DFT results

| formula | space group | case | theory | electronic density of states near the Fermi level (within about 0.4 eV) [states/eV per atom] |
|---|---|---|---|---|
| Sn2S3Te | P3m1 | Bi substituting for Te, 1 in 4 | rev-vdW-DF2 | 0.303 |
| ZrMoSeTe3 | P3m1, #156 | substitutional iodine impurity at the tellurium site (site 3 of 3), 1 out of 12 | HSE03 | 0.311 |